DFT results

According to DFT (r2SCAN), the hafnium zirconium nitride Hf$_4$ZrN$_4$ (I4/m) has an interband ε2 (3 eV) of 8.7 and an interband ε2 (5 eV) of 4.5.
According to r2SCAN+rVV10, Sr3Rh2Sb3 (Cmcm) has an interband ε2 (0.5 eV) of 35, an interband ε2 (0.75 eV) of 19, an interband ε2 (1 eV) of 15, an interband ε2 (1.25 eV) of 13, an interband ε2 (1.5 eV) of 16 and an interband ε2 (2 eV) of 8.7.
At the DFT (r2SCAN) level, the Zr-Mo compound ZrMo$_3$ (P4/mmm) shows an interband ε2 (3 eV) of 23 and an interband ε2 (5 eV) of 15.
At the DFT (r2SCAN) level, the Y-Ni-Au-In compound YNiAuIn (F-43m) shows an interband ε2 (3 eV) of 6.8 and an interband ε2 (5 eV) of 9.0.